Simulation summary

SrSnS2 (space group Pm) by r²SCAN+rVV10 => max(m_e*, m_h*) over all directions 1.75 m₀
LiZnSb (space group F-43m) by r2SCAN => max(m_e*, m_h*) over all directions 0.23 m₀
rubidium thallium bismuth sulfide (RbTlBi2S4) (space group No. 5) by r2SCAN => max(m_e*, m_h*) over all directions 1.45 m₀